AlTc₂Si₂ (I4/mmm) (compare: mixture) was studied in PBE, where its equilibrium volume V_0 (GGA-PBE) equals 13.45 Å³ per atom, its ΔE_f (PBE) equals -0.580 eV atom⁻¹ and its maximum atomic magnetic moment (PBE) equals 0.00 Bohr magnetons.
ZnAl2 (Pnma) (compare: mixture) was studied in PBE, where its equilibrium volume V_0 (GGA-PBE) equals 16.17 Å³ per atom and its ΔE_f (PBE) equals 0.030 eV atom⁻¹.
In₂Zn₂La (I4/mmm) (compare: elements) was studied in PBE, where its equilibrium volume V_0 (GGA-PBE) equals 23.12 Å³ per atom and its ΔE_f (PBE) equals -0.412 eV atom⁻¹.
CrCo₂O₆ (C2/m) (compare: mixture) was studied in PBE, where its equilibrium volume V_0 (GGA-PBE) equals 9.53 Å³ per atom, its ΔE_f (PBE) equals -1.260 eV atom⁻¹ and its maximum atomic magnetic moment (PBE) equals 1.39 Bohr magnetons.